DFT results

## ZnSrB$_2$O$_5$ (No. 5)
HSE06 results
calculated largest E$_g$ near the Fermi energy: 5.531 eV
calculated energy of the lowest unoccupied state relative to the highest occupied state: 5.531 eV

## CrRh$_2$Pt intermetallic (No. 123), Co-on-Rh substitution (CoRh), on 1 of 16 sublattice sites
r2SCAN+rVV10 results
remark: doubtful
N(E) within ~0.4 eV of E$_F$: 0.982 states/eV per atom
near-E$_F$ spin polarization: 35.26 %
cell spin magnetic moment: 17.44 Bohr magnetons
highest spin moment of any atom: 2.827 Bohr magnetons

## Sr2NiH5 (I4mm), (100) surface, 10.3 Å film
PBEsol results
surface energy σ: 0.76 J/m2

## WMoIrAg, (001) film, about 10 Å thick (on the ordered crystal's own axes), with Ru for the outermost Mo
r2SCAN results
N(E) within ~0.2 eV of E$_F$: 1.076 states/eV per atom

## Ir$_3$La$_8$Te$_4$Se (No. 166), neutral vacant La site (VLa) (next to 3 Ir and 3 Te), 32-atom cell, μ$_i$ = μ$_i$(pure element)
PBEsol results
ΔE$_f$: 4.22 eV

## barium ruthenium nickel oxide Ba$_3$Ru$_2$NiO$_9$ (No. 164), Fe-on-Ru substitution (FeRu), on 1 of 4 sublattice sites
HSE06 results
remark: not the ground state; doubtful: the cell isn't fully relaxed
calculated largest E$_g$ near the Fermi energy: 0.565 eV
calculated energy of the lowest unoccupied state relative to the highest occupied state: 0.565 eV
cell spin magnetic moment: 16 Bohr magnetons
highest spin moment of any atom: 2.998 Bohr magnetons

## hafnium bismuth antimonide Hf$_2$BiSb$_5$ (No. 8)
OFR2 results
remark: doubtful: it includes the strain energy of another functional's geometry
ΔH$_{mix}$ relative to HfBi$_3$ (Cmcm) and HfSb$_3$ (Cmcm): 6.217 meV atom⁻¹

## TiCrP (P-62m)
rMS-RPBEl results
enthalpy of formation: -0.91 eV/atom

## Zn$_4$Ni$_2$Cu$_2$SiGe (No. 10)
PBEsol results
enthalpy of formation: -0.19 eV/atom

## lithium rhenium nitride Li$_5$ReN$_4$ (No. 59), (010)-oriented surface, slab thickness = 10.0 Å
MS-PBEl results
valence band maximum below the vacuum level: 3.97 eV

## zirconium disilicide (ZrSi$_2$) (No. 15)
r2SCAN+rVV10 results
N(E) within ~0.4 eV of E$_F$: 0.246 states/eV per atom

## Au$_2$Bi$_3$ intermetallic (No. 194), (0001)-oriented surface, slab thickness = 6.7 Å
r2SCAN results
E$_{vac}$ − E$_F$: 4.46 eV

## zirconium titanium sulfide Zr$_3$TiS$_8$, As-on-S substitution (AsS) (next to 1 Ti and 2 Zr) in a sheet, on 1 of 24 sublattice sites
LDA results
remark: doubtful: it includes the strain energy of another functional's geometry
substitution energy: 2.69 eV

## Ti$_3$Sn intermetallic (No. 221), Zn-on-Sn substitution (ZnSn), 12.5% Zn substitution
r2SCAN results
lattice parameter a: 4.135 Å
average distance from the dopant site to its 12 nearest neighbors: 2.873 Å
per-atom volume change ΔV/V$_0$: -1.381 %

## La$_6$Ag$_2$Zn intermetallic (No. 164), (11$\bar{2}$0)-oriented surface, slab thickness = 10.9 Å
HSE06 results
N(E) within ~0.2 eV of E$_F$: 0.899 states/eV per atom

## L12-ordered Pt$_3$Cr, Sb-on-Cr substitution (SbCr), on 1 of 8 sublattice sites
HSEsol results
N(E) within ~0.4 eV of E$_F$: 0.741 states/eV per atom
near-E$_F$ spin polarization: 35.02 %
highest spin moment of any atom: 3.424 Bohr magnetons